DFT results

| Compound | Case | Theory | Remark | net charge of the adsorbed species by Bader analysis [e] | Δφ on adsorption [eV] | Highest harmonic vibrational frequency of the adsorbate [cm-1] |
|---|---|---|---|---|---|---|
| O3 adsorbate on Ru(0001) predosed with 1.3 cod per square nanometre | 1.59 nm² cell, cod: 1,5-cyclooctadiene | rev-vdW-DF2 | includes a transfer of charge that depends on the cell, and is probably overstated; an adsorbed state may be short-lived; only a state on top of the layer, and a chemisorbed one may have been missed; it may split as it lands | -0.56 | 1.13 | 1023 |
| CHOH on acac-precovered Rh(111) (1.3 acac/nm²) | 1.57 nm² cell, acac: acetylacetonate | rev-vdW-DF2 | - | -0.08 | -0.01 | 2741 |
| SiH3SiH2 on Si-precovered Ir(211) (3.7 Si/nm²) | A = 1.09 nm² | rev-vdW-DF2 | a pose with a barely broken bond is lower; an adsorbed state may be short-lived | 0.20 | -0.25 | 2159 |